Computed values

Ba2Cu3AgO4 in C2/m, +1% uniaxial strain along [010] / DFT (PBEsol) / volume per atom: 16.6 Å³/atom
SnSe in Fmm2, #42, under 1 GPa pressure / rVV10 / lowest q = 0 optical phonon frequency ν_opt (minus sign if imaginary): 25.21 cm-1